Crystal  Case  Method  Remark  Result
cluster of 5 Bi atoms on the clean (100) surface of distorted cubic TaN  minimum-energy configuration found, non-reacted with the surface  PBEsol  the same calculation in r2SCAN+rVV10 missed its lab check; a larger cell may hold a lower, longer shape; a soft, vacancy-free slab, unlike the real crystal  island binding energy per atom with respect to well-separated adatoms (> 0 if bound) 0.30 eV; E_detach (one atom to an isolated adatom) 0.06 eV; cohesive energy per atom of the adsorbed cluster, including its bonding to the surface, vs. free atoms (positive = bound) 3.27 eV; binding energy relative to separate adsorbed clusters of 3 and 2 atoms (positive if bound) 0.10 eV
6-atom Cu cluster on TiN(111), with a full layer of O in the places of the next N, and H on one O in three  minimum-energy configuration found, non-reacted with the surface  PBEsol  the same calculation in r2SCAN+rVV10 missed its lab check; the intact adatom is only metastable; rests on an intact structure that is metastable against reacting with the surface; an idealized termination  island binding energy per atom with respect to well-separated adatoms (> 0 if bound) 1.37 eV; E_detach (one atom to an isolated adatom) 1.96 eV
a 3-atom Ti cluster on monolayer MoS2  lowest form found, unreacted with the surface  PBEsol  the same calculation in r2SCAN+rVV10 missed its lab check; rests on an intact structure that is metastable against reacting with the surface  island binding energy per atom with respect to well-separated adatoms (> 0 if bound) 1.51 eV; E_detach (one atom to an isolated adatom) 3.11 eV; energy per metal atom referenced to the bulk phase of the metal 1.27 eV; cohesive energy per atom of the adsorbed cluster, including its bonding to the surface, vs. free atoms (positive = bound) 4.55 eV
2-atom Ti cluster on CH₃-terminated Si(111), with one CH₃ per top-layer Si atom  minimum-energy configuration found, non-reacted with the surface  rev-vdW-DF2  the same calculation in r2SCAN+rVV10 missed its lab check; an atom lies within the surface; may include a change of the surface itself; rests on an intact structure that is metastable against reacting with the surface; the flat form isn't level  island binding energy per atom with respect to well-separated adatoms (> 0 if bound) -0.27 eV; E_detach (one atom to an isolated adatom) -0.53 eV
2 Al atoms clustered on an α-cristobalite SiO₂(101) surface having 4.9 single surface hydroxyls (one OH per Si) per nm²  minimum-energy configuration found, non-reacted with the surface  PBEsol  the same calculation in r2SCAN+rVV10 missed its lab check  island binding energy per atom with respect to well-separated adatoms (> 0 if bound) 0.46 eV; E_detach (one atom to an isolated adatom) 0.93 eV; energy per metal atom referenced to the bulk phase of the metal 2.55 eV; cohesive energy per atom of the adsorbed cluster, including its bonding to the surface, vs. free atoms (positive = bound) 1.26 eV
clean m-HfO₂(-111) surface with an adsorbed Bi_2 cluster  minimum-energy configuration found, non-reacted with the surface  PBEsol  the same calculation in r2SCAN+rVV10 missed its lab check  island binding energy per atom with respect to well-separated adatoms (> 0 if bound) 1.01 eV; E_detach (one atom to an isolated adatom) 2.03 eV; cohesive energy per atom of the adsorbed cluster, including its bonding to the surface, vs. free atoms (positive = bound) 2.06 eV
Sn ad-cluster of 6 atoms on W(110)  minimum-energy configuration found, non-reacted with the surface  PBEsol  the same calculation in r2SCAN+rVV10 missed its lab check; a larger cell may hold a lower, longer shape  island binding energy per atom with respect to well-separated adatoms (> 0 if bound) 0.15 eV; E_detach (one atom to an isolated adatom) 0.09 eV; binding energy relative to separate adsorbed clusters of 4 and 2 atoms (positive if bound) -0.07 eV; binding energy relative to separate adsorbed clusters of 3 and 3 atoms (positive if bound) -0.05 eV
a 3-atom Ir cluster on bare GaN(10-10)  lowest form found, unreacted with the surface  PBEsol  the same calculation in r2SCAN+rVV10 missed its lab check  island binding energy per atom with respect to well-separated adatoms (> 0 if bound) 1.61 eV; E_detach (one atom to an isolated adatom) 2.45 eV; energy per metal atom referenced to the bulk phase of the metal 2.57 eV; cohesive energy per atom of the adsorbed cluster, including its bonding to the surface, vs. free atoms (positive = bound) 5.81 eV
Ti ad-cluster of 5 atoms on Ta(110)  minimum-energy configuration found, non-reacted with the surface  r²SCAN+rVV10  this method missed its lab check  island binding energy per atom with respect to well-separated adatoms (> 0 if bound) 0.29 eV; E_detach (one atom to an isolated adatom) 0.42 eV; energy per metal atom referenced to the bulk phase of the metal -0.03 eV; cohesive energy per atom of the adsorbed cluster, including its bonding to the surface, vs. free atoms (positive = bound) 4.91 eV; binding energy relative to separate adsorbed clusters of 3 and 2 atoms (positive if bound) 0.62 eV
cluster of 3 Al atoms on the bare (0001) surface of α-Al₂O₃  minimum-energy configuration found, non-reacted with the surface  r²SCAN+rVV10  this method missed its lab check  island binding energy per atom with respect to well-separated adatoms (> 0 if bound) 0.20 eV; E_detach (one atom to an isolated adatom) 0.85 eV; energy per metal atom referenced to the bulk phase of the metal 0.65 eV; cohesive energy per atom of the adsorbed cluster, including its bonding to the surface, vs. free atoms (positive = bound) 3.09 eV
TiC(100)-supported Ir_5 cluster (bare support)  minimum-energy configuration found, non-reacted with the surface  RPBE  the same calculation in r2SCAN+rVV10 missed its lab check; a larger cell may hold a lower, longer shape; rests on an intact structure that is metastable against reacting with the surface  island binding energy per atom with respect to well-separated adatoms (> 0 if bound) 0.91 eV; E_detach (one atom to an isolated adatom) 1.23 eV; energy per metal atom referenced to the bulk phase of the metal 1.24 eV; cohesive energy per atom of the adsorbed cluster, including its bonding to the surface, vs. free atoms (positive = bound) 5.29 eV
Ta_2/h-BN monolayer  minimum-energy configuration found, non-reacted with the surface  rev-vdW-DF2  the same calculation in r2SCAN+rVV10 missed its lab check  island binding energy per atom with respect to well-separated adatoms (> 0 if bound) 2.41 eV; E_detach (one atom to an isolated adatom) 4.81 eV; energy per metal atom referenced to the bulk phase of the metal 5.16 eV; cohesive energy per atom of the adsorbed cluster, including its bonding to the surface, vs. free atoms (positive = bound) 3.10 eV
3-atom tungsten cluster on oxygen-covered Ru(0001) (1/4 monolayer, hcp hollows, 2×2)  lowest-energy motif found, surface reactions not excluded  PBEsol  the same calculation in r2SCAN+rVV10 missed its lab check; it reacts with the surface, and a lower structure may well be missing  island binding energy per atom with respect to well-separated adatoms (> 0 if bound) 0.96 eV; energy per metal atom referenced to the bulk phase of the metal -0.19 eV; cohesive energy per atom of the adsorbed cluster, including its bonding to the surface, vs. free atoms (positive = bound) 9.34 eV
clean m-ZrO₂(-111) surface with an adsorbed Ru_6 cluster  minimum-energy configuration found, non-reacted with the surface  PBEsol  the same calculation in r2SCAN+rVV10 missed its lab check; rests on an intact structure that is metastable against reacting with the surface  island binding energy per atom with respect to well-separated adatoms (> 0 if bound) 1.77 eV; E_detach (one atom to an isolated adatom) 2.62 eV
graphene-supported Ag_6 cluster  minimum-energy configuration found, non-reacted with the surface  PBEsol  the same calculation in r2SCAN+rVV10 missed its lab check  island binding energy per atom with respect to well-separated adatoms (> 0 if bound) 1.59 eV; E_detach (one atom to an isolated adatom) 2.37 eV; energy per metal atom referenced to the bulk phase of the metal 1.40 eV; cohesive energy per atom of the adsorbed cluster, including its bonding to the surface, vs. free atoms (positive = bound) 1.69 eV; binding energy relative to separate adsorbed clusters of 4 and 2 atoms (positive if bound) 2.00 eV; binding energy relative to separate adsorbed clusters of 3 and 3 atoms (positive if bound) 2.62 eV
Ni_2 on clean Ge(100)-p(2×2) with buckled dimers  lowest-energy motif found, surface reactions not excluded  PBEsol  the same calculation in r2SCAN+rVV10 missed its lab check; an atom lies within the surface; it reacts with the surface, and a lower structure may well be missing  island binding energy per atom with respect to well-separated adatoms (> 0 if bound) 0.48 eV; energy per metal atom referenced to the bulk phase of the metal 0.17 eV; cohesive energy per atom of the adsorbed cluster, including its bonding to the surface, vs. free atoms (positive = bound) 5.29 eV
cluster of 2 Rh atoms on the bare (010) surface of α-MoO₃  minimum-energy configuration found, non-reacted with the surface  r²SCAN+rVV10  this method missed its lab check  island binding energy per atom with respect to well-separated adatoms (> 0 if bound) 0.21 eV; E_detach (one atom to an isolated adatom) 0.42 eV; energy per metal atom referenced to the bulk phase of the metal 2.09 eV; cohesive energy per atom of the adsorbed cluster, including its bonding to the surface, vs. free atoms (positive = bound) 3.70 eV
Al ad-cluster of 5 atoms on Mo(110)  minimum-energy configuration found, non-reacted with the surface  r²SCAN+rVV10  this method missed its lab check  island binding energy per atom with respect to well-separated adatoms (> 0 if bound) 0.32 eV; E_detach (one atom to an isolated adatom) 0.34 eV; energy per metal atom referenced to the bulk phase of the metal -0.79 eV; cohesive energy per atom of the adsorbed cluster, including its bonding to the surface, vs. free atoms (positive = bound) 4.53 eV; binding energy relative to separate adsorbed clusters of 3 and 2 atoms (positive if bound) 0.52 eV
RuAl(110)-supported Ru_3 cluster (bare support)  minimum-energy configuration found, non-reacted with the surface  PBEsol  the same calculation in r2SCAN+rVV10 missed its lab check  island binding energy per atom with respect to well-separated adatoms (> 0 if bound) 0.26 eV; E_detach (one atom to an isolated adatom) 0.45 eV; energy per metal atom referenced to the bulk phase of the metal 1.39 eV; cohesive energy per atom of the adsorbed cluster, including its bonding to the surface, vs. free atoms (positive = bound) 6.38 eV
a 4-atom Ru cluster on bare β-Si3N4(0001)  lowest form found, unreacted with the surface  r²SCAN+rVV10  this method missed its lab check; the surface is metastable, as it has a lower form  island binding energy per atom with respect to well-separated adatoms (> 0 if bound) 0.15 eV; energy per metal atom referenced to the bulk phase of the metal 1.20 eV; cohesive energy per atom of the adsorbed cluster, including its bonding to the surface, vs. free atoms (positive = bound) 5.47 eV; binding energy relative to separate adsorbed clusters of 2 and 2 atoms (positive if bound) 0.25 eV
Mo ad-cluster of 2 atoms on Cu(100)  minimum-energy configuration found, non-reacted with the surface  RPBE  the same calculation in r2SCAN+rVV10 missed its lab check  island binding energy per atom with respect to well-separated adatoms (> 0 if bound) 1.37 eV; E_detach (one atom to an isolated adatom) 2.73 eV; energy per metal atom referenced to the bulk phase of the metal 2.11 eV; cohesive energy per atom of the adsorbed cluster, including its bonding to the surface, vs. free atoms (positive = bound) 3.54 eV
supported Mo_4 cluster on a single layer of WS₂  minimum-energy configuration found, non-reacted with the surface  r²SCAN+rVV10  this method missed its lab check  island binding energy per atom with respect to well-separated adatoms (> 0 if bound) 1.96 eV; E_detach (one atom to an isolated adatom) 3.34 eV; energy per metal atom referenced to the bulk phase of the metal 3.22 eV; cohesive energy per atom of the adsorbed cluster, including its bonding to the surface, vs. free atoms (positive = bound) 2.77 eV; binding energy relative to separate adsorbed clusters of 2 and 2 atoms (positive if bound) 3.45 eV
ZrN(100)-supported In_4 cluster (bare support)  minimum-energy configuration found, non-reacted with the surface  RPBE  the same calculation in r2SCAN+rVV10 missed its lab check  island binding energy per atom with respect to well-separated adatoms (> 0 if bound) 0.38 eV; E_detach (one atom to an isolated adatom) 0.66 eV; cohesive energy per atom of the adsorbed cluster, including its bonding to the surface, vs. free atoms (positive = bound) 1.99 eV; binding energy relative to separate adsorbed clusters of 2 and 2 atoms (positive if bound) 0.40 eV
Cu_2 adsorbed on 4H-SiC(0001) precovered with 1 ML of H (one atop each topmost Si)  minimum-energy configuration found, non-reacted with the surface  HSE06+D3(BJ)//r²SCAN+rVV10  the same calculation in r2SCAN+rVV10 missed its lab check; rests on an intact structure that is metastable against reacting with the surface  island binding energy per atom with respect to well-separated adatoms (> 0 if bound) 0.92 eV; E_detach (one atom to an isolated adatom) 1.85 eV; cohesive energy per atom of the adsorbed cluster, including its bonding to the surface, vs. free atoms (positive = bound) 1.38 eV